DFT (r2SCAN) run on NaSr3SbO6 (R-3c), (10-11) surface, ending in half a plane of NaSr over O, from the bulk band edges finished: electron affinity (EA) = 0.76 eV
r2SCAN+rVV10 run on (01-1) C8H11NO7 surface (P-1), outermost layer H, subsurface O, a half layer of H, a half layer of H, H, NHO, H2O and H3O, from the bulk band edges finished: electron affinity (EA) = 2.89 eV
hybrid DFT (HSE06) run on (001) Ba3Se4I2 surface (C2/c), outermost layer a half layer of Se, subsurface I, from the bulk band edges finished: electron affinity (EA) = 3.55 eV
r2SCAN+rVV10 run on (110) Cu2Al2Te3S surface (C2), outermost layer Cu, subsurface Te, from the bulk band edges finished: electron affinity (EA) = 3.47 eV
hybrid DFT (HSE06) run on (10-1) KNdGeS4 surface (P21), outermost layer Nd, subsurface S, from the bulk band edges (remark: 4f levels left out) finished: electron affinity (EA) = 2.40 eV
hybrid DFT (HSE06) run on (010) Cu2CdSnTe3S surface (Cm), outermost layer a half layer of Te, subsurface Cu, from the bulk band edges finished: electron affinity (EA) = 4.75 eV
r2SCAN+rVV10 run on AgMg2GaTe4 (I-42m), (101) surface, ending in half a plane of Ag over Te, from the bulk band edges finished: electron affinity (EA) = 3.76 eV
r2SCAN+rVV10 run on CoC4N2H4Cl2 (Cmmm), (021) surface, ending in 0.5 Cl (out of C2Cl) over 2 H, C2Cl0.5 (out of C2Cl) and CoN2, from the bulk band edges finished: electron affinity (EA) = 4.48 eV
DFT (r2SCAN) run on (10-11) BaRu2O6 surface (P-31m), outermost layer 2 O, subsurface Ru, from the bulk band edges finished: electron affinity (EA) = 4.80 eV
hybrid DFT (HSE06) run on (001) Mg2AuGaSe4 surface (I-42m), outermost layer a half layer of Mg, subsurface 2 Se, from the bulk band edges finished: electron affinity (EA) = 5.03 eV
hybrid DFT (HSE06) run on PrSiP3 (Pna21), (110) surface, ending in Pr over P, Pr, SiP, SiP2, P, Si, 4 P, P and PrP2, from the bulk band edges (remark: 4f levels left out) finished: electron affinity (EA) = 3.72 eV
hybrid DFT (HSE06) run on (110) CuRhSnS4 surface (Imma), outermost layer a half layer of Cu, subsurface S, from the bulk band edges finished: electron affinity (EA) = 4.48 eV
DFT (r2SCAN) run on (110) MgCdZn2O4 surface (I-42m), outermost layer MgCdO2, subsurface O, from the bulk band edges finished: electron affinity (EA) = 4.01 eV
hybrid DFT (HSE06) run on K2CdCr2O8·2H2O (P-1), (001) surface, ending in H over 2 O, from the bulk band edges finished: electron affinity (EA) = 3.96 eV
hybrid DFT (HSE06) run on (101) Ag2AlBSe4 surface (I-4), outermost layer Ag, subsurface Se, from the bulk band edges finished: electron affinity (EA) = 3.48 eV
hybrid DFT (HSE06) run on (010) Nd2Ta2O7Cl2 surface (C2/m), outermost layer Nd2Ta2O7Cl2, subsurface Nd2Ta2O7Cl2, from the bulk band edges (remark: 4f levels left out) finished: electron affinity (EA) = 2.64 eV
hybrid DFT (HSE06) run on MnCrF4 (P21/c), (100) surface, ending in F over Cr, from the bulk band edges finished: electron affinity (EA) = 1.53 eV
r2SCAN+rVV10 run on (010) CsTmZnTe3 surface (Cmcm), outermost layer Cs, subsurface 2 Te, from the bulk band edges (remark: 4f levels left out) finished: electron affinity (EA) = 1.02 eV
r2SCAN+rVV10 run on (001) In2SbP surface (I-42d), outermost layer a half layer of In, subsurface SbP, from the bulk band edges finished: electron affinity (EA) = 4.19 eV
hybrid DFT (HSE06) run on (11-1) Cu2Ga2Te3Se surface (C2), outermost layer CuGaTeSe, subsurface GaTe, from the bulk band edges finished: electron affinity (EA) = 3.95 eV
DFT (r2SCAN) run on (001) Y5Ir2O12 surface (C2/m), outermost layer Y, subsurface 2 O, from the bulk band edges finished: electron affinity (EA) = 1.66 eV
DFT (r2SCAN) run on (010) Cu2ZnGeSe2S2 surface (Fmm2), outermost layer Cu2Se2, subsurface ZnGeS2, from the bulk band edges finished: electron affinity (EA) = 5.03 eV
hybrid DFT (HSE06) run on (110) SrSi2O5 surface (Cmce), outermost layer a half layer of Si2O4, subsurface SrSiO3, SrSiO3 and Si2O4, from the bulk band edges finished: electron affinity (EA) = 1.51 eV
hybrid DFT (HSE06) run on (103) Sr2Cu3O4Br2 surface (I4/mmm), outermost layer a half layer of Cu, subsurface O2Br, from the bulk band edges finished: electron affinity (EA) = 3.11 eV
hybrid DFT (HSE06) run on (100) GaAlN2 surface (Pmc21), outermost layer AlN, subsurface GaN, from the bulk band edges finished: electron affinity (EA) = 2.17 eV
hybrid DFT (HSE06) run on Zn2(BO3)(OH) (P21), (10-1)-oriented surface, outermost layer OH, subsurface Zn, from the bulk band edges finished: electron affinity (EA) = 1.54 eV
hybrid DFT (HSE06) run on (001) AsSe2 surface (C2/m), outermost layer Se, subsurface Se and As, from the bulk band edges finished: electron affinity (EA) = 4.24 eV
r2SCAN+rVV10 run on chalcostibite CuSbS2 (Pnma), (001) surface, ending in CuS over S, from the bulk band edges finished: electron affinity (EA) = 4.28 eV; vs experiment: CuSbS2 (Pnma): electron affinity 3.43 eV (XPS)
DFT (r2SCAN) run on (110) rock-salt potassium hydride surface, outermost layer KH, subsurface KH, from the bulk band edges finished: electron affinity (EA) = 0.28 eV
DFT (r2SCAN) run on (110) Ge2SiO6 surface (C2/c), outermost layer O, subsurface Ge, from the bulk band edges finished: electron affinity (EA) = 3.56 eV
hybrid DFT (HSE06) run on (10-10) La3ZnAlS7 surface (P63), outermost layer a half layer of Zn, subsurface S, from the bulk band edges finished: electron affinity (EA) = 2.80 eV
hybrid DFT (HSE06) run on (110) CsNbN2 surface (Fd-3m), outermost layer a half layer of N, subsurface CsNbN, from the bulk band edges finished: electron affinity (EA) = 0.52 eV